DFT results

With rev-vdW-DF2, we obtain for OOH/Pt(111) (remark: some starts fell apart, so it may be short-lived) a shortest adsorbate-to-substrate O–Pt bond distance of 2.00 angstrom, an O–O bond length in the adsorbate of 1.49 angstrom and an oxygen–hydrogen bond length in the adsorbate of 0.99 angstrom.